First-principles data

| crystal | space group | case | functional | remark | electron effective mass m* [m₀] |
|---|---|---|---|---|---|
| Li4H16AsP3C4O12 | P1, no. 1 | - | r2SCAN+D3(BJ) | - | 0.66 |
| Na2CdSiSe4 | I-42m, no. 121 | - | DFT-HSE06 | - | 0.21 |
| rhombohedral InSe | - | isolated sheet, 2 ML | r2SCAN+D3(BJ) | - | 0.17 |
| ordered Sn0.75Ge0.25Se | Cmc21, no. 36 | - | DFT (LDA) | - | 0.23 |
| CaAg2GeS4 | I222 | - | r2SCAN+D3(BJ) | - | 0.26 |
| H3CdSI3 | P1, no. 1 | isolated sheet, 2 ML | r2SCAN+D3(BJ) | - | 0.42 |
| Ba4Sn3GeO12 | P1, no. 1 | - | DFT-PBEsol | - | 0.46 |
| NaAgZnSnS4 | I-4, no. 82 | - | MS-PBEl | - | 0.23 |
| Ba3Lu2O6 | I4/mmm, no. 139 | - | DFT-PBEsol | - | 1.14 |
| SnSSe | C2/c | sheet, 1 layer | rVV10 | doubtful | 0.37 |
| HfZrS2Se2 | Pm | - | optB88-vdW | doubtful | 0.60 |
| Zn2MgCdS3Se | Pm, no. 6 | - | DFT-HSE06 | - | 0.19 |
| SrV2O6 | C2/c, no. 15 | - | DFT-PBEsol | - | 2.43 |
| CuAg2InTiSe4 | P-42m, no. 111 | - | rMS-RPBEl | - | 0.77 |
| ordered Sr0.5Ca1.5Ge | Pmc21, no. 26 | - | DFT-r2SCAN | - | 0.25 |
| GaAl2As3 | Cmc21, no. 36 | - | DFT (LDA) | - | 0.28 |
| MgAl2GeN4 | I-42m, no. 121 | - | DFT (LDA) | doubtful | 0.33 |
| Ge3As2P | C2/m, no. 12 | - | r2SCAN+D3(BJ) | doubtful | 0.41 |
| In3GaTeSeS2 | Pm, no. 6 | - | DFT-PBEsol | doubtful | 0.33 |
| Cs2Mg2Zn6As5P | Fmm2, no. 42 | - | DFT-HSE06 | - | 0.23 |
| MgBeSi2P4 | I-4 | - | DFT-r2SCAN | - | 0.38 |
| KNa2VSe4 | I-42m | - | BEEF-vdW | - | 0.99 |
| In3Ga3P2As4 | C222 | - | DFT-r2SCAN | - | 0.05 |
| SrTlO2Br | P21/m, no. 11 | - | DFT-PBEsol | - | 0.52 |